DFT results

crystal & symmetry & case & method & remark & result \\
\hline
4H-carborundum & - & Bi substituting for Si, 4H polytype, Si(h) site, q = +1, no phonon-carrier scattering, directionally averaged & HSE06 (partly with r²SCAN force constants) + T-matrix and Boltzmann transport & the same calculation in r2SCAN missed its lab check on dopants that give free carriers; the defect's scattering is probably a little low; from a small supercell, whose images affect the defect strongly & defect concentration for a 10% reduction in lattice thermal conductivity at 300 K 8.3e+17 cm^-3; defect concentration for a 50% reduction in lattice thermal conductivity at 300 K 2.7e+19 cm^-3 \\
gallium monoarsenide & - & Pb substituting for Ga, charge state +1, free-carrier scattering neglected & r²SCAN + T-matrix and Boltzmann transport & this method missed its lab check on dopants that give free carriers; the defect's scattering is probably a little low & defect concentration for a 10% reduction in lattice thermal conductivity at 300 K 5.9e+18 cm^-3; defect concentration for a 50% reduction in lattice thermal conductivity at 300 K 1.5e+20 cm^-3 \\
α-aluminum(III) oxide & #167 & C substituting for O, -1 charge state with 1 unpaired spin, without phonon-carrier scattering, isotropic average & HSE06 (partly with r²SCAN force constants) + T-matrix and Boltzmann transport & the same calculation in r2SCAN missed its lab check on dopants that give free carriers; the defect's scattering is probably a little low; leaves out scattering by the defect's spin or reorientation & defect concentration for a 10% reduction in lattice thermal conductivity at 300 K 1.6e+20 cm^-3 \\
aluminium nitride & - & Se substituting for N, -1 charge state, excluding phonon scattering by free carriers, isotropic average & HSE06 (partly with r²SCAN force constants) + T-matrix and Boltzmann transport & the same calculation in r2SCAN missed its lab check on dopants that give free carriers; the defect's scattering is probably a little low & defect concentration for a 10% reduction in lattice thermal conductivity at 300 K 2.5e+18 cm^-3; defect concentration for a 50% reduction in lattice thermal conductivity at 300 K 3.8e+19 cm^-3 \\
ZnInGaO4 & R3m & As on Zn's site, ordered model, charge +3, no free-carrier scattering, averaged over directions & r²SCAN + T-matrix and Boltzmann transport & this method missed its lab check on dopants that give free carriers; the defect's scattering is probably a little low; the real, disordered material conducts heat much less well & defect concentration for a 10% reduction in lattice thermal conductivity at 300 K 1.5e+19 cm^-3; defect concentration for a 50% reduction in lattice thermal conductivity at 300 K 3.3e+20 cm^-3 \\
carbon & #227 & Cl on a lattice site, q = -1, 2 unpaired spins, without phonon-carrier scattering & r²SCAN + T-matrix and Boltzmann transport & this method missed its lab check on dopants that give free carriers; leaves out scattering by the defect's spin or reorientation & defect concentration for a 10% reduction in lattice thermal conductivity at 300 K 1.3e+18 cm^-3; defect concentration for a 50% reduction in lattice thermal conductivity at 300 K 1.9e+19 cm^-3 \\
diamond cubic Si & Fd-3m & interstitial C, charge +1, 1 unpaired electron, no free-carrier scattering & PBEsol (partly with r²SCAN force constants) + T-matrix and Boltzmann transport & the same calculation in r2SCAN missed its lab check on dopants that give free carriers; leaves out scattering by the defect's spin or reorientation; from a small supercell, whose images affect the defect strongly & defect concentration for a 10% reduction in lattice thermal conductivity at 300 K 3.6e+18 cm^-3; defect concentration for a 50% reduction in lattice thermal conductivity at 300 K 7.4e+19 cm^-3 \\